Simulation summary

transition-state theory on r2SCAN+rVV10 gives a single adatom of Hf at a step of type A (square microfacet) on Ag(111) (remark: this method missed its lab check on barriers; the adatom is metastable, as it's lower once it enters or rearranges the surface; only a scale, as the barrier is under 3 kT) a per-path rate constant for adatom hopping on the terrace at 100 °C of 1.1e+11 s⁻¹, a per-path rate constant for adatom hopping on the terrace at 250 °C of 2.2e+11 s⁻¹ and a per-path rate constant for adatom hopping on the terrace at 400 °C of 3.3e+11 s⁻¹.